{"formula": "PdAg3", "sg": "#139", "xc": "r2SCAN", "incompressibility [GPa]": 121}